crystal; space group; system; theory; result; measured
hexagonal gallium monoarsenide; P63/mmc, hexagonal; -; DFT-PBE; "lattice parameter a 3.764 Å; unit-cell edge length c 6.472 Å; density ρ 6.048 g/cm³; average distance from each atom to its closest neighbor 2.709 Å; closest atom–atom distance 2.709 Å"; GaAs (zincblende, F-43m): density = 5.36 g/cm³
open-framework Si (Si24); Cmcm; Sb substituting for Si (site 1 of 3), 1 in 36; DFT-PBE; "lattice parameter a 3.916 Å; cell length b 10.76 Å; unit-cell edge length c 12.70 Å; avg. dopant–NN distance (4 neighbors) 2.599 Å; relative variation of the volume per atom 1.435 %"; -
orthorhombic Sc2GaN3; Cmc21, orthorhombic; -; DFT-r2SCAN; "lattice parameter a 10.73 Å; cell length b 6.186 Å; unit-cell edge length c 4.570 Å; density ρ 4.414 g/cm³; average distance from each atom to its closest neighbor 2.002 Å; closest atom–atom distance 1.931 Å"; -
monoclinic ordered Mg0.5Cd0.5Cl2; P2/c, monoclinic; -; PBE+D3(BJ); "lattice parameter a 6.207 Å; cell length b 7.487 Å; unit-cell edge length c 6.447 Å; density ρ 3.290 g/cm³; average distance from each atom to its closest neighbor 2.536 Å; β (conventional cell) 110.2 deg"; -
Au2In3Sn; R-3m; -; DFT-PBEsol; "lattice parameter a 4.643 Å; unit-cell edge length c 45.58 Å; density ρ 10.03 g/cm³; average distance from each atom to its closest neighbor 2.832 Å; closest atom–atom distance 2.823 Å"; -
monoclinic Pb3Sn2S5; C2/m, monoclinic; -; DFT-r2SCAN; "lattice parameter a 13.89 Å; cell length b 4.183 Å; unit-cell edge length c 10.26 Å"; -
orthorhombic ordered In0.8Ga0.2Sb; Imm2, orthorhombic; -; DFT-PBEsol; "lattice parameter a 4.553 Å; cell length b 22.70 Å; unit-cell edge length c 6.400 Å; density ρ 5.713 g/cm³; average distance from each atom to its closest neighbor 2.747 Å; average bond length from Sb to its 4 closest atoms 2.781 Å"; -
monoclinic ordered In0.5Ga0.5P0.5As0.5; Cm, monoclinic; -; DFT-PBE; "lattice parameter a 13.70 Å; cell length b 4.127 Å; unit-cell edge length c 11.73 Å"; -
monoclinic Ta5NbC3; Cm, monoclinic; vanadium-on-Ta substitution (site 1 of 5), 5% V substitution; DFT-r2SCAN; "lattice parameter a 16.15 Å; cell length b 3.105 Å; unit-cell edge length c 4.936 Å; avg. dopant–NN distance (3 neighbors) 2.098 Å; relative variation of the volume per atom -0.769 %"; -
trigonal TiPI; P3m1, trigonal; -; PBE+D3(BJ); "lattice parameter a 3.646 Å; unit-cell edge length c 5.965 Å"; -
trigonal ordered Hg0.5Zn0.5S; P3m1, trigonal; P-on-S substitution (PS) (site 2 of 6), 1 out of 18; DFT-PBE; "lattice parameter a 4.021 Å; unit-cell edge length c 20.06 Å; avg. dopant–NN distance (4 neighbors) 2.422 Å; relative variation of the volume per atom -0.097 %"; -
AgCu5Sn2; Amm2; Au substituting for Cu (site 1 of 3), 5% Au; DFT-PBEsol; "lattice parameter a 4.334 Å; cell length b 5.656 Å; unit-cell edge length c 9.696 Å; avg. dopant–NN distance (12 neighbors) 2.807 Å; relative variation of the volume per atom 1.548 %"; -